Calculated properties

SrMgAuSiGe (C2221)
functional: AM05
remark: doubtful: it includes the strain energy of another functional's geometry
mixing energy relative to SrMgAuSi2 and SrMgAuGe2 in the I-4m2 structure: -0.566 meV atom⁻¹